First-principles data

formula, symmetry, system, theory, Drude plasma frequency [eV]
LiPtAs, #216, -, "r2SCAN, from the optical spectrum", 7.09
SrCaCu2O4, #38, -, "r2SCAN, from the optical spectrum", 3.24
ReO2F, #123, -, "r2SCAN+rVV10, from the optical spectrum", 6.22
Li9Hg, P4/mmm, -, "r2SCAN, from the optical spectrum", 5.76
Sr14C38P7, P-3, "wavelength: 633, thickness: 10", "r2SCAN, from the optical spectrum", 3.48
Ta2CTe2, P-3m1, -, "r2SCAN+rVV10, from the optical spectrum", 2.64
PtAu2Al6, #139, -, "r2SCAN, from the optical spectrum", 7.68
Ba3Pt2Zn2As4, #164, -, "r2SCAN+rVV10, from the optical spectrum", 3.26
BaMg2IrH8, R-3m, -, "r2SCAN+rVV10, from the optical spectrum", 2.75
NbMoS4, #187, -, "r2SCAN, from the optical spectrum", 2.21
La2In2I, #194, "wavelength: 633, thickness: 10", "r2SCAN+rVV10, from the optical spectrum", 2.81
MgAuAl, #216, -, "r2SCAN, from the optical spectrum", 7.78
ThHf2W2Al18, #227, -, "r2SCAN, from the optical spectrum", 1.86
Au3Cd5, #140, -, "r2SCAN, from the optical spectrum", 5.27
Sr4Cu3Ga, #187, "wavelength: 555, thickness: 10", "PBEsol, from the optical spectrum", 3.27
Zr2NbTc3, #164, -, "r2SCAN+rVV10, from the optical spectrum", 6.45